r²SCAN gives trigonal Mg3Zn3Mn2Mo7ON14 (space group #156) a shear modulus of 138 GPa and a Young's modulus E of 353 GPa.